GGA-PBEsol run on HfGeO4 [Pmmm], at 5 GPa finished: CBM effective mass = 0.30 m0
r²SCAN run on trigonal CCrHf [P3m1], using the HfMoC cell parameters finished: magnetic moment = 0.6 μ_B/atom
HSE06@PBE run on monoclinic Ge2N4Sn [Pm] finished: calculated E_gap = 2.1 eV
PET-OMAD-S (machine-learned potential) run on monoclinic AgGaSSe [Pc], ordered, space group P1, 50% unlike pairs finished: formation energy per atom = -0.5 eV atom⁻¹
GFN1-xTB (tight binding) run on monoclinic GeSi2 [C2/m], under uniaxial strain of +3.6% in the [100] direction finished: calculated E_gap = 0.2 eV
DFT-LDA run on cubic Al3GaN4 [P-43m] finished: average high-frequency dielectric constant = 4.865, long-wavelength index of refraction (isotropic average) = 2.206, birefringence n_∥ − n_⊥ relative to the optic axis = 0.000
GGA-PBEsol run on rhombohedral CdHgS5Zn3 [R3m], -2.25% isotropic strain within the (11-20) plane finished: directionally averaged hole effective mass (harmonic mean) = 0.394 m0, strain energy = 7.794 meV atom⁻¹, average in-plane stress (σ_xx + σ_yy)/2 (tensile > 0) = -2.426 GPa
GGA-PBEsol run on monoclinic GeNi2Si [P21/m] finished: min. Ge–1NN distance = 2.327 Å, maximum first-shell bond length around germanium = 2.779 Å
GGA-PBEsol run on SnSe (stannous selenide), freestanding sheet, both in-plane lattice constants changed by -2% finished: CBM effective mass = 0.09 m0
GGA-PBEsol run on rhombohedral Cl12GaK4Ta [R-3m] finished: atomic volume = 27 Å³ per atom
GGA-PBE run on LaTiSi2 [Pmn21], +0.5% biaxial strain in the (001) plane finished: atomic volume = 20 Å³ per atom
GGA-PBE run on ZrTi2N3 [Immm], -0.5% biaxial strain in the (010) plane finished: atomic volume = 10 Å³ per atom